{"compound": "BaScMg2In2", "space_group": "P-3m1, no. 164", "method": "HSE06 hybrid DFT", "elastic modulus C33 [GPa]": 64.70, "elastic modulus C44 [GPa]": 23.97, "VRH Poisson's ratio": 0.214, "polycrystalline longitudinal elastic wave velocity v_l [km s⁻¹]": 4.123, "transverse wave speed c_T in a polycrystalline solid [km s⁻¹]": 2.487, "Debye temperature Θ_D from the average sound velocity [K]": 266.3}
{"compound": "Ta2NbSi", "space_group": "Ama2", "system": "-1% biaxial strain in the (010) plane", "method": "PET-MAD-S 1.6 (machine-learned potential)", "volume per atom [Å³/atom]": 16.5}
{"compound": "Ca2CuO2I", "space_group": "R-3m, no. 166", "method": "LDA+U", "theoretical electronic band gap [eV]": 2.40}
{"compound": "CsCl-type iron monoaluminide", "method": "DFT (PBEsol)", "net magnetic moment μ [μ_B/atom]": 0.36}
{"compound": "Ti2ZnGe", "space_group": "I4/mmm, no. 139", "method": "mBEEF", "volume per atom [Å³/atom]": 15.1}
{"compound": "CdPb3SeTe3", "space_group": "R3m", "method": "r2SCAN0", "theoretical direct gap E_g,dir [eV]": 1.888}
{"compound": "Ba3MgO", "space_group": "Pm-3m, no. 221", "method": "SCAN", "mean density of states in a window of roughly ±0.2 eV centred on E_F [states/eV per atom]": 0.900}
{"compound": "NiAgCu2", "space_group": "I-4m2, no. 119", "method": "EAM (force field)", "volume per atom [Å³/atom]": 13.3}
{"compound": "Ti3Au2Ga", "space_group": "P4/mmm, no. 123", "method": "r2SCAN meta-GGA", "ΔE_f [eV/atom]": -0.45}
{"compound": "In2Ga2N3As", "space_group": "Pmm2, no. 25", "system": "under biaxial strain of +1.2% in the (010) plane", "method": "r2SCAN meta-GGA", "lowest zone-centre optic mode frequency (negative when imaginary) [cm^-1]": 64.36}
{"compound": "Ca2CoO3", "space_group": "Immm, no. 71", "method": "DFT (PBEsol)", "lowest zone-centre optic mode frequency (negative when imaginary) [cm^-1]": 175.0}
{"compound": "Sn2CSi", "space_group": "R3m", "method": "DFT-LDA", "remark": "doubtful", "mean density of states in a window of roughly ±0.2 eV centred on E_F [states/eV per atom]": 0.396}
{"compound": "Hf3ZrGe4Sb4", "space_group": "I4mm", "system": "at 4 GPa", "method": "DFT-LDA", "volume per atom [Å³/atom]": 19.3}
{"compound": "Sr2ZnCdO2S2", "space_group": "Cm, no. 8", "method": "BEEF-vdW", "theoretical electronic band gap [eV]": 2.09}
{"compound": "Ta5Mo2", "space_group": "R-3m", "method": "DFT-LDA", "mean density of states in a window of roughly ±0.2 eV centred on E_F [states/eV per atom]": 0.917}
{"compound": "Ga2Al2Te5Se", "space_group": "Cm", "method": "r2SCAN+D3(BJ)", "ΔE_f [eV/atom]": -0.48}
{"compound": "CsKHfF6", "space_group": "P312, no. 149", "method": "r2SCAN meta-GGA", "remark": "doubtful: two programs disagree under PBEsol; without LO-TO splitting", "highest-frequency Γ mode without LO–TO splitting [cm^-1]": 579}
{"compound": "TiPd2", "space_group": "I4/mmm, no. 139", "system": "under uniaxial strain of -1% in the [001] direction", "method": "SOGGA11", "lowest zone-centre optic mode frequency (negative when imaginary) [cm^-1]": 123.4}
{"compound": "ScNiGa5", "space_group": "P4/mmm, no. 123", "method": "r2SCAN meta-GGA", "volume per atom [Å³/atom]": 16.0}
{"compound": "WMo7", "space_group": "Cmmm", "method": "r2SCAN meta-GGA", "mean density of states in a window of roughly ±0.2 eV centred on E_F [states/eV per atom]": 0.485}
{"compound": "GaAlB2N4", "space_group": "Cm, no. 8", "method": "r2SCAN meta-GGA", "theoretical direct gap E_g,dir [eV]": 4.138}
{"compound": "V5RuGa2", "space_group": "P-4m2, no. 115", "method": "DFT (PBEsol)", "lowest zone-centre optic mode frequency (negative when imaginary) [cm^-1]": 136.6}
{"compound": "In2Al2NP3", "space_group": "Pmm2, no. 25", "system": "under uniaxial strain of -1.5% in the [010] direction", "method": "DFT (PBEsol)", "elastic strain energy [meV per atom]": 1.850, "σ (uniaxial, tension positive) [GPa]": -1.954}
{"compound": "GdTeCl", "space_group": "P4/nmm", "method": "DFT (PBEsol)", "elastic modulus C44 [GPa]": 31.92, "maximum spin magnetic moment on a single atom [μ_B]": 6.899, "VRH Poisson's ratio": 0.283, "polycrystalline longitudinal elastic wave velocity v_l [km s⁻¹]": 3.949, "transverse wave speed c_T in a polycrystalline solid [km s⁻¹]": 2.173, "Debye temperature Θ_D from the average sound velocity [K]": 246.9}